## CrNaRb2Cl6 (space group Fm-3m, no. 225)
r²SCAN+U+rVV10 results
average Bader charge of Rb: 0.88 e
average Bader charge of Na: 0.88 e
average Bader charge of Cr: 1.68 e
average Bader charge of Cl: -0.72 e

## NiNdGe2 (space group Cmcm, no. 63)
r2SCAN results
average Bader charge of Nd: 1.54 e
average Bader charge of Ni: -0.50 e
average Bader charge of Ge: -0.52 e

## CrCuNaSe3 (space group P2_1/m, no. 11)
r2SCAN results
average Bader charge of Na: 0.87 e
average Bader charge of Cu: 0.39 e
average Bader charge of Cr: 1.25 e
average Bader charge of Se: -0.84 e

## Rh5Sr2B2 (space group R-3m, no. 166)
r2SCAN results
average Bader charge of Sr: 1.31 e
average Bader charge of Rh: -0.53 e
average Bader charge of B: 0.02 e

## Rh6ZrSi4 (space group P-6m2, no. 187)
r2SCAN results
average Bader charge of Zr: 1.83 e
average Bader charge of Rh: -0.82 e
average Bader charge of Si: 0.77 e

## Pd2InSe3 (space group P-3m1)
r2SCAN results
average Bader charge of Pd: 0.09 e
average Bader charge of In: 0.81 e
average Bader charge of Se: -0.33 e

## HgCsIBr2 (space group P2_1/m, no. 11)
r²SCAN+rVV10 results
average Bader charge of Cs: 0.84 e
average Bader charge of Hg: 0.57 e
average Bader charge of I: -0.33 e
average Bader charge of Br: -0.54 e

## Sc2AlB6 (space group Pbam)
r2SCAN results
average Bader charge of Sc: 1.61 e
average Bader charge of Al: 2.25 e
average Bader charge of B: -0.91 e

## IrMnBa2O6 (space group Fm-3m, no. 225)
r²SCAN+U results
average Bader charge of Ba: 1.60 e
average Bader charge of Mn: 1.62 e
average Bader charge of Ir: 2.21 e
average Bader charge of O: -1.17 e

## C14H16CdN2O6S (space group C2/c)
r²SCAN+rVV10 results
average Bader charge of N: -1.33 e
average Bader charge of H: 0.22 e
average Bader charge of Cd: 1.38 e
average Bader charge of C: 0.14 e
average Bader charge of O: -1.37 e
average Bader charge of S: 4.06 e

## Zr4GaS8 (space group R-3m, no. 166)
r²SCAN+rVV10 results
average Bader charge of Ga: 0.86 e
average Bader charge of Zr: 2.09 e
average Bader charge of S: -1.15 e

## LiNa2P (space group P6_3/mmc, no. 194)
r2SCAN results
average Bader charge of Na: 0.78 e
average Bader charge of Li: 0.86 e
average Bader charge of P: -2.42 e

## Er2SiO4Se (space group Pbcm)
r2SCAN results
average Bader charge of Er: 2.18 e
average Bader charge of Si: 3.30 e
average Bader charge of O: -1.60 e
average Bader charge of Se: -1.27 e

## RuLu2B6 (space group Pbam, no. 55)
r2SCAN results
average Bader charge of Lu: 1.72 e
average Bader charge of Ru: -0.03 e
average Bader charge of B: -0.57 e

## AmLa3O7 (space group Cmcm, no. 63)
r2SCAN results
average Bader charge of La: 2.15 e
average Bader charge of Am: 2.42 e
average Bader charge of O: -1.27 e

## SnZn2F6 (space group P-31m, no. 162)
r2SCAN results
average Bader charge of Zn: 1.51 e
average Bader charge of Sn: 1.71 e
average Bader charge of F: -0.79 e

## Mg5SrGe2 (space group Immm, no. 71)
r2SCAN results
average Bader charge of Sr: 1.34 e
average Bader charge of Ge: -3.18 e

## Y6BSe5 (space group C2/m, no. 12)
r2SCAN results
average Bader charge of Y: 1.72 e
average Bader charge of B: -2.58 e
average Bader charge of Se: -1.55 e

## PdCuTlCl5 (space group C2/c, no. 15)
r²SCAN+U+rVV10 results
average Bader charge of Tl: 0.77 e
average Bader charge of Cu: 0.74 e
average Bader charge of Pd: 0.89 e
average Bader charge of Cl: -0.48 e

## Mg3AgGa12 (space group P4/mmm)
r2SCAN results
average Bader charge of Mg: 1.58 e
average Bader charge of Ag: -0.17 e
average Bader charge of Ga: -0.38 e

## V2P3O12 (space group P-1, no. 2)
r²SCAN+U results
average Bader charge of V: 2.44 e
average Bader charge of P: 3.91 e
average Bader charge of O: -1.38 e

## Ta4Sr3O12 (space group Im-3, no. 204)
r2SCAN results
average Bader charge of Sr: 1.63 e
average Bader charge of Ta: 2.83 e
average Bader charge of O: -1.35 e

## LiIn2AsSe2 (space group I-4m2)
r²SCAN+rVV10 results
average Bader charge of Li: 0.88 e
average Bader charge of In: 1.01 e
average Bader charge of As: -0.84 e
average Bader charge of Se: -1.03 e

## IrNi15Co4 (space group P4/mmm, no. 123)
r2SCAN results
average Bader charge of Co: 0.23 e
average Bader charge of Ni: -0.03 e
average Bader charge of Ir: -0.54 e